Computed values

[SCAN] tetragonal Bi₂O₂Se (space group No. 139), +1.2% shear deformation between [100] and [001]: E_strained − E_unstrained = 0.074 meV atom⁻¹, shear stress = 0.124 GPa